Calculated properties

crystal, symmetry, system, method, remark, E_f [eV]
TiIn3, #139, "neutral In on the Ti site, Ti-rich environment, 36 atoms per supercell", SevenNet-l3i5 (machine-learned potential), -, 0.95
MgPbSn4Se6, P2/m, "neutral Se vacancy (site 4 of 4), 24-atom cell, from the pure elements", HSE, doubtful: it includes the strain energy of another functional's geometry, 1.99
PbSnSSe, #10, "neutral Se on the Sn site (next to 4 S and 2 Se), 32-atom host supercell, chemical potentials taken from the elemental phases", GGA-PBEsol, doubtful, 2.30
Pd7AlGe2, #139, "neutral Al on the Ge site, 30-atom host supercell, chemical potentials taken from the elemental phases", GGA-PBEsol, -, -0.43
Sr3P2, #164, "neutral interstitial Xe atom, P-rich environment, 30 atoms per supercell", r²SCAN, doubtful: it relaxed to a cell whose proportions differ from the given one's by over 8%, 2.58
ordered Sn0.4375Ge0.3125Si0.25, #1, "neutral Si vacancy (next to 1 Si and 3 Sn), 32-atom host supercell, chemical potentials taken from the elemental phases", r²SCAN, doubtful: it includes the strain energy of another functional's geometry, 1.26
Hf6PdIn2, #189, "neutral Hf vacancy (13-fold site), 27-atom host supercell, chemical potentials taken from the elemental phases", PET-OMAD-S (machine-learned potential), -, 2.31
CdSnAs2, #115, "neutral As vacancy, 32-atom host supercell, chemical potentials taken from the elemental phases", DFT-LDA, doubtful, 1.47
In4SbSe3, #139, "neutral In vacancy (next to 2 Sb and 4 Se), 32-atom host supercell, chemical potentials taken from the elemental phases", WC, doubtful: it includes the strain energy of another functional's geometry, 0.83
Cd5Zn2S4Se3, R3m, "neutral Se vacancy (site 1 of 3), 42-atom cell, from the pure elements", optB88-vdW, doubtful: it includes the strain energy of another functional's geometry, 1.95
Y3CoAl3Si2, #157, "neutral Co on the Si site, 27-atom host supercell, chemical potentials taken from the elemental phases", SCAN, doubtful: it includes the strain energy of another functional's geometry, 1.68
BaO6Br2, #15, "neutral O vacancy (site 2 of 3), 36-atom host supercell, chemical potentials taken from the elemental phases", HSE, -, 0.65